Calculated properties

Ge5Si9 (R3m, No. 160) | GGA-PBE | mean atomic volume: 21.5 A^3/atom
Au5HBr4 (I4/mmm, No. 139) | rVV10 | mean atomic volume: 27.5 A^3/atom